Simulation summary

r²SCAN gives Ti4CrN5 [R-3m] (under an applied pressure of 12 GPa) a magnetic moment of 0.2 μB/atom.